(151)-oriented orthorhombic CoNi$_4$Pt surface (space group #65) by r²SCAN → WF 4.8 eV
monoclinic K$_3$SrF$_5$ (space group #11) by r²SCAN → formation energy from the elements -3.3 eV atom⁻¹
monoclinic TiTa$_3$C (space group #11) by GGA-PBEsol → density 13.31 g/cm^3, D(E$_F$) 0.82 per eV per atom
BeGa2Te2 (space group P3m1) by r2SCAN+rVV10 → V/N 26 Å^3/atom
rhombohedral Fe$_2$Co$_4$AlGe (space group #166) by r²SCAN → bulk modulus B$_0$ 209 GPa
orthorhombic Al$_2$SeF$_4$ (space group #65) by r2SCAN+rVV10 → formation energy from the elements -3.0 eV atom⁻¹
Sr2YCu2O6 (space group I4/mmm) by r²SCAN → density 5.75 g/cm^3, cohesive energy E$_c$ 5.25 eV atom⁻¹, D(E$_F$) 0.17 per eV per atom
trigonal SrW$_3$ (space group #164) by r²SCAN → density 9.88 g/cm^3, energy relative to competing phases 51 meV per atom, D(E$_F$) 0.43 per eV per atom
tetragonal Cs$_9$MgAs$_8$Cl$_7$ (space group #111) by HSE → theoretical energy band gap 1.8 eV
monoclinic Ge$_2$ON$_2$ (space group #12) by HSE → theoretical minimum direct band gap 2.58 eV, theoretical band gap including spin-orbit coupling 2.39 eV
Ga5P3Se2S (space group Pmm2) by r²SCAN → density 4.34 g/cm^3, energy relative to competing phases 5 meV per atom, cohesive energy E$_c$ 3.56 eV atom⁻¹
VFe2Ni9 (space group P-3m1) by r²SCAN → shear modulus μ 108 GPa, Young's modulus E 279 GPa
Ni2CuSi2 (space group P21/m) by r²SCAN → V/N 12 Å^3/atom
Sr2HfRuO6 (space group I4/m) by r²SCAN → largest local moment 1.13 Bohr magnetons, magnetization 0.18 T, magnitude of the spin polarization at the Fermi level 100 %, FM stabilisation energy against the most favourable competing order 21 meV per magnetic atom
Ti2AuZnSb3 (space group P42/mmc) by r2SCAN+rVV10 → formation energy from the elements -0.2 eV atom⁻¹
tetragonal ordered CuIn$_{0.5}$Ga$_{0.5}$S$_2$ (space group #121) by r²SCAN → formation energy from the elements -0.7 eV atom⁻¹
monoclinic Sr$_2$O(O$_3$) (space group #8) by HSE → theoretical minimum direct band gap 4.86 eV, theoretical band gap including spin-orbit coupling 4.69 eV
tetragonal NiPo (space group #129) by r2SCAN with spin-orbit coupling, self-consistent → magnetic anisotropy constant K (r²SCAN, self-consistent) -2.88 MJ/m³, MAE per magnetic atom (r2SCAN, self-consistent) -0.809 meV
trigonal CoTiW$_2$S$_6$ (space group #156) by r2SCAN+rVV10 → formation energy from the elements -1.0 eV atom⁻¹
monoclinic CuSc$_2$O$_3$(TeO$_3$) (space group #7) by r2SCAN+rVV10 → theoretical minimum direct band gap 0.81 eV
CdZnSe2 (space group P-4m2) by r²SCAN → net magnetic moment μ 0.0 μB per atom
monoclinic La$_2$VTe$_4$ (space group #14) by r2SCAN+rVV10 → V/N 33 Å^3/atom
orthorhombic YMnScS$_4$ (space group #74) by r²SCAN → shear modulus μ 28 GPa, Young's modulus E 75 GPa
tetragonal Mn$_2$VO$_6$ (space group #136) by r2SCAN+U → bulk modulus B$_0$ 239 GPa